Calculated properties

Task: estimate the G0W0@r2SCAN, with spin-orbit coupling where it matters, at 300 K result for SrHfN2 (P4/nmm) (start: r²SCAN, carriers: holes).
Answer: density-of-states mass of the holes by G0W0 0.89 mₑ